Calculated properties

formula  symmetry  system  method  remark  result
L12 NbZn3  Pm-3m  r2SCAN structure  LAK  -  resistivity–mean free path product, constant-λ approximation 15.1 ×10⁻¹⁶ Ω m²
Zr2NiP2 (zirconium nickel phosphide)  P63/mmc  r2SCAN structure  r2SCAN with spin–orbit coupling  -  ρλ along the a axis at constant λ 42.9 ×10⁻¹⁶ Ω m²; (ρ₀λ)_c, constant mean free path 50.0 ×10⁻¹⁶ Ω m²; ρλ product (constant mean free path, from the direction-averaged conductivity) 45.0 ×10⁻¹⁶ Ω m²
ZrCo3B2  P6/mmm  r2SCAN structure  r2SCAN with spin–orbit coupling  the lattice has imaginary phonons at 295 K in one or more functionals  ρλ along the a axis at constant λ 23.0 ×10⁻¹⁶ Ω m²; (ρ₀λ)_c, constant mean free path 5.03 ×10⁻¹⁶ Ω m²; ρλ product (constant mean free path, from the direction-averaged conductivity) 10.5 ×10⁻¹⁶ Ω m²
Sr4In2N  I41/amd  r2SCAN structure  GGA-PBEsol  -  ρλ along the a axis at constant λ 28.5 ×10⁻¹⁶ Ω m²; (ρ₀λ)_c, constant mean free path 177 ×10⁻¹⁶ Ω m²; ρλ product (constant mean free path, from the direction-averaged conductivity) 39.6 ×10⁻¹⁶ Ω m²